Computed values

Calculations on the Bi_Ge-S_Ge complex in diamond-cubic Ge (Fd-3m) (at the measured lattice, charge 0, spin 1/2, about Cs symmetry, nucleus: Ge with 4 Ge at 2.45 Å, 6.22 Å from the atom with the most spin) with PBEsol on HSE06 geometries (remark: this charge is never the stable one; sensitive to the k-mesh; the isotropic part lacks core polarization) yield an isotropic ⁷³Ge hyperfine constant of -9.85 MHz and a ⁷³Ge axial hyperfine parameter b (defined by A∥ = a + 2b) of -0.27 MHz.
With HSE06, we obtain for Zn_i in zinc-blende Si0.5Ge0.5 (an ordered alloy, charge +1, spin 1/2, about Td symmetry, nucleus: Ge with 4 Si at 2.40 Å, 4.81 Å from the atom with the most spin, mean of 4 alike) (remark: the isotropic part lacks core polarization) an isotropic ⁷³Ge hyperfine constant of -3.51 MHz and a ⁷³Ge axial hyperfine parameter b (defined by A∥ = a + 2b) of -0.07 MHz.
Calculations on Ir_Ge in rutile GeO2 (P4_2/mnm) (charge 0, spin 1/2, about D2h symmetry, nucleus: Ge with 6 O at 1.88 to 1.91 Å, 3.44 Å from the atom with the most spin, mean of 4 alike) with PBEsol on HSE06 geometries (remark: the isotropic part lacks core polarization) yield an isotropic ⁷³Ge hyperfine constant of 1.31 MHz and a ⁷³Ge axial hyperfine parameter b (defined by A∥ = a + 2b) of -0.03 MHz.